{"formula": "InGaZnO₄ in the amorphous state", "case": "In atom (bonded to 5 O; 3.45 Å from the defect) at an O vacancy (charge +2; the missing O was bonded to 1 Ga and 3 Zn; nearest metals Zn at 2.1 Å, Zn at 2.6 Å, Zn at 2.7 Å, Ga at 2.9 Å and In at 3.5 Å)", "xc": "LAK on r2SCAN geometries", "remark": "such values missed their lab check, which had only other elements; a learned potential made the glass; the sign means little, as η is near 1", "nuclear quadrupole interaction constant C_Q(¹¹⁵In) [MHz]": -95}
{"formula": "amorphous SiO₂ with a methylated surface, used as a model of SiOCH, having 2.8 Si-CH₃ and 1.4 OH per square nanometer", "case": "reaction RuCpEt(CO)2 → Ru(C5H5)Et(CO)* + CO (RuCpEt(CO)2 = dicarbonyl(cyclopentadienyl)(ethyl)ruthenium) at a full inhibitor layer of (dimethylamino)trimethylsilane (bound by SiMe3(NMe2) + H* → SiC3H9* + C2H7N; 0.7 per nm²), 1.45 nm² surface unit cell, gas-phase pressure of 10 Pa", "xc": "transition-state theory on HSE06-D3(BJ)//r2SCAN+rVV10", "remark": "not checked against measurements; an unconfirmed saddle; one patch of a glass that a learned potential made; the separated products may be too high; the slab may have a lower form; with estimated vibrations", "log10(r_net / s⁻¹) per site at 150 °C, competing reactions neglected": -21.6, "log10(r_net / s⁻¹) per site at 250 °C, competing reactions neglected": -17.8, "log10(r_net / s⁻¹) per site at 350 °C, competing reactions neglected": -15.2}